First-principles data

Crystal & Space group & Case & Method & Result \\
\hline
PtNiCuAl2 intermetallic & P3m1 & (11-20) face, 6.1 Å thick film & SevenNet-0 (machine-learned potential) & surface energy 1.31 J/m² \\
K2Au2GeSe4(0 1 0) surface & Fddd & 14.0 Å thick film & PBE & ionization potential 5.16 eV \\
NiIr3 intermetallic & Pm-3m & - & PBEsol & Drude plasma energy (mean over directions) 7.207 eV; resistivity times mean free path, ρλ (mean over directions) 4.830 10⁻¹⁶ Ω m²; energy of mixing from Ir and Ni in the Fm-3m structure 102.0 meV/atom; Poisson's ratio (Hill average) 0.285; longitudinal speed of sound in a polycrystal 5.353 km/s; transverse speed of sound in a polycrystal 2.934 km/s \\
BaZnF4 (barium zinc fluoride) & Cmc21 & (1 1 0) face, 8.0 Å thick film & PBE0@PBE & calculated band gap 7.74 eV \\